According to HSE06, trigonal In8P7N (P3m1, No. 156) (remark: doubtful: it includes the strain energy of another functional's geometry) has an alloy formation enthalpy from the P63mc parent compounds InN and InP of 51.21 meV per atom.
At the r²SCAN level, hexagonal In4PN3 (P63mc, No. 186) shows an alloy formation enthalpy from the P63mc parent compounds InN and InP of 90.66 meV per atom.